Simulation summary

Formula & Space group & Theory & Ti-site field-gradient asymmetry parameter \\
\hline
tetragonal Ti$_{2}$MnPdPt$_{2}$Al$_{2}$ & P$\bar{4}$m2 & r²SCAN & 0.23 \\